{"compound": "monoclinic zirconium dioxide", "system": "germanium dopant on a zirconium site adjacent to a silicon dopant on a zirconium site (Ge_Zr–Si_Zr), charge -1, spin 1/2, about C1 symmetry, nucleus: O with 3 Zr at 2.15 to 2.29 Å and 1 Ge at 2.36 Å, 2.36 Å from the atom with the most spin", "method": "PBEsol on HSE06 geometries", "remark": "this charge is never the stable one", "¹⁷O A_iso [MHz]": -45.5, "axial component of the ¹⁷O hyperfine tensor, (A∥ − A_iso)/2 [MHz]": -13.2, "nuclear quadrupole coupling constant of ¹⁷O [MHz]": 1.05, "integrated spin magnetization in the atom's Voronoi volume [electrons]": 0.098}